Simulation summary

We ran r²SCAN + SOC on KGaGeO₄ (No. 159) and found that its VB spin splitting is 0.00 meV and its spin splitting Δ_CB is 0.00 meV.

When SrY2PdO6 (P21/c) is calculated with r²SCAN + SOC, the VB spin splitting is 0.00 meV, the valence-band spin-splitting strength α_v is 0.00 eV Å, the spin splitting Δ_CB is 0.00 meV and the linear spin-splitting coefficient of the conduction band is 0.00 eV Å.

We ran r²SCAN + SOC on calcium metasilicate (CaSiO₃) (No. 74) and found that its VB spin splitting is 0.00 meV, its valence-band spin-splitting strength α_v is 0.00 eV Å, its spin splitting Δ_CB is 0.00 meV and its linear spin-splitting coefficient of the conduction band is 0.00 eV Å.

When BaAg2GeSe3S (Cm) is calculated with r²SCAN + SOC, the VB spin splitting is 0.00 meV, the valence-band spin-splitting strength α_v is 0.09 eV Å, the spin splitting Δ_CB is 0.00 meV and the linear spin-splitting coefficient of the conduction band is 0.09 eV Å.

We ran r²SCAN + SOC on C10H8O2 (P21) and found that its VB spin splitting is 0.00 meV and its spin splitting Δ_CB is 0.00 meV.

When Rb₄PtO₂ (No. 166) is calculated with r²SCAN + SOC, the VB spin splitting is 0.00 meV, the valence-band spin-splitting strength α_v is 0.00 eV Å, the spin splitting Δ_CB is 0.00 meV and the linear spin-splitting coefficient of the conduction band is 0.00 eV Å.

We ran r²SCAN + SOC on SrPbGeS₄ (No. 11) and found that its VB spin splitting is 0.00 meV, its valence-band spin-splitting strength α_v is 0.00 eV Å, its spin splitting Δ_CB is 0.00 meV and its linear spin-splitting coefficient of the conduction band is 0.00 eV Å.

When Ca2InGaF8 (P2/m) is calculated with r²SCAN + SOC, the VB spin splitting is 0.00 meV, the valence-band spin-splitting strength α_v is 0.00 eV Å, the spin splitting Δ_CB is 0.00 meV and the linear spin-splitting coefficient of the conduction band is 0.00 eV Å.

We ran r²SCAN + SOC on LiTl₂InF₆ (No. 225) and found that its VB spin splitting is 0.00 meV, its valence-band spin-splitting strength α_v is 0.00 eV Å, its spin splitting Δ_CB is 0.00 meV and its linear spin-splitting coefficient of the conduction band is 0.00 eV Å.

We ran r²SCAN + SOC on titanium tetrachloride (TiCl₄) (No. 14) and found that its VB spin splitting is 0.00 meV, its valence-band spin-splitting strength α_v is 0.00 eV Å, its spin splitting Δ_CB is 0.00 meV and its linear spin-splitting coefficient of the conduction band is 0.00 eV Å.

When C₁₄H₁₀N₂O₄PtS₄ (No. 2) is calculated with r²SCAN + SOC, the VB spin splitting is 0.00 meV, the valence-band spin-splitting strength α_v is 0.00 eV Å, the spin splitting Δ_CB is 0.00 meV and the linear spin-splitting coefficient of the conduction band is 0.00 eV Å.

When Fr₃PaF₈ (No. 139) is calculated with r²SCAN + SOC, the VB spin splitting is 0.00 meV, the valence-band spin-splitting strength α_v is 0.00 eV Å, the spin splitting Δ_CB is 0.00 meV and the linear spin-splitting coefficient of the conduction band is 0.00 eV Å.

When C₁₉H₁₈O (No. 5) is calculated with r²SCAN + SOC, the VB spin splitting is 0.00 meV and the spin splitting Δ_CB is 0.00 meV.

We ran r²SCAN + SOC on Mg₄GeS₆ (No. 9) and found that its VB spin splitting is 0.00 meV and its spin splitting Δ_CB is 0.00 meV.

When Ba₃Al₂Se₆ (No. 15) is calculated with r²SCAN + SOC, the VB spin splitting is 0.00 meV, the valence-band spin-splitting strength α_v is 0.00 eV Å, the spin splitting Δ_CB is 0.00 meV and the linear spin-splitting coefficient of the conduction band is 0.00 eV Å.

We ran r²SCAN + SOC on C₄H₂N₅O₆Rb (No. 7) and found that its VB spin splitting is 0.00 meV and its spin splitting Δ_CB is 0.00 meV.

We ran r²SCAN + SOC on C6H16I2N2Pd (C2/c) and found that its VB spin splitting is 0.00 meV, its valence-band spin-splitting strength α_v is 0.00 eV Å, its spin splitting Δ_CB is 0.00 meV and its linear spin-splitting coefficient of the conduction band is 0.00 eV Å.

When Na6OCl4 (R-3c) is calculated with r²SCAN + SOC, the VB spin splitting is 0.00 meV, the valence-band spin-splitting strength α_v is 0.00 eV Å, the spin splitting Δ_CB is 0.00 meV and the linear spin-splitting coefficient of the conduction band is 0.00 eV Å.

When C8H12CdN6O4S2 (P21/c) is calculated with r²SCAN + SOC, the VB spin splitting is 0.00 meV, the valence-band spin-splitting strength α_v is 0.00 eV Å, the spin splitting Δ_CB is 0.00 meV and the linear spin-splitting coefficient of the conduction band is 0.00 eV Å.

When AgRhS₂ (No. 166) is calculated with r²SCAN + SOC, the VB spin splitting is 0.00 meV, the valence-band spin-splitting strength α_v is 0.00 eV Å, the spin splitting Δ_CB is 0.00 meV and the linear spin-splitting coefficient of the conduction band is 0.00 eV Å.

We ran r²SCAN + SOC on Ba(OH)Cl·4H₂O (No. 2) and found that its VB spin splitting is 0.00 meV, its valence-band spin-splitting strength α_v is 0.00 eV Å, its spin splitting Δ_CB is 0.00 meV and its linear spin-splitting coefficient of the conduction band is 0.00 eV Å.

When C₂₂H₁₈ (No. 2) is calculated with r²SCAN + SOC, the VB spin splitting is 0.00 meV, the valence-band spin-splitting strength α_v is 0.00 eV Å, the spin splitting Δ_CB is 0.00 meV and the linear spin-splitting coefficient of the conduction band is 0.00 eV Å.

We ran r²SCAN + SOC on Fr₂H₂Po (No. 15) and found that its VB spin splitting is 0.00 meV, its valence-band spin-splitting strength α_v is 0.00 eV Å, its spin splitting Δ_CB is 0.00 meV and its linear spin-splitting coefficient of the conduction band is 0.00 eV Å.

When Na₂MgThTe₄ (No. 10) is calculated with r²SCAN + SOC, the VB spin splitting is 0.00 meV, the valence-band spin-splitting strength α_v is 0.00 eV Å, the spin splitting Δ_CB is 0.00 meV and the linear spin-splitting coefficient of the conduction band is 0.00 eV Å.

We ran r²SCAN + SOC on La₂Ti₃O₉ (No. 2) and found that its VB spin splitting is 0.00 meV, its valence-band spin-splitting strength α_v is 0.00 eV Å, its spin splitting Δ_CB is 0.00 meV and its linear spin-splitting coefficient of the conduction band is 0.00 eV Å.

When Mg₂ScO₂(PO₄) (No. 15) is calculated with r²SCAN + SOC, the VB spin splitting is 0.00 meV, the valence-band spin-splitting strength α_v is 0.00 eV Å, the spin splitting Δ_CB is 0.00 meV and the linear spin-splitting coefficient of the conduction band is 0.00 eV Å.

We ran r²SCAN + SOC on Ag2Bi2PdO6 (C2/m) and found that its VB spin splitting is 0.00 meV, its valence-band spin-splitting strength α_v is 0.00 eV Å, its spin splitting Δ_CB is 0.00 meV and its linear spin-splitting coefficient of the conduction band is 0.00 eV Å.

When NaPb2GaBr6 (R3) is calculated with r²SCAN + SOC, the VB spin splitting is 0.00 meV, the valence-band spin-splitting strength α_v is 0.08 eV Å, the spin splitting Δ_CB is 150 meV and the linear spin-splitting coefficient of the conduction band is 1.1 eV Å.

When BaBeTiO₄ (No. 8) is calculated with r²SCAN + SOC, the VB spin splitting is 0.00 meV, the spin splitting Δ_CB is 0.00 meV and the linear spin-splitting coefficient of the conduction band is 0.05 eV Å.

When C₁₂H₁₀Br₂CdN₄S₂ (No. 15) is calculated with r²SCAN + SOC, the VB spin splitting is 0.00 meV, the valence-band spin-splitting strength α_v is 0.00 eV Å, the spin splitting Δ_CB is 0.00 meV and the linear spin-splitting coefficient of the conduction band is 0.00 eV Å.

We ran r²SCAN + SOC on Li2TlLaBr6 (R3) and found that its VB spin splitting is 12 meV, its spin splitting Δ_CB is 10 meV and its linear spin-splitting coefficient of the conduction band is 0.06 eV Å.

We ran r²SCAN + SOC on MgHgS2 (R3m) and found that its VB spin splitting is 7 meV, its valence-band spin-splitting strength α_v is 0.31 eV Å, its spin splitting Δ_CB is 0.00 meV and its linear spin-splitting coefficient of the conduction band is 0.14 eV Å.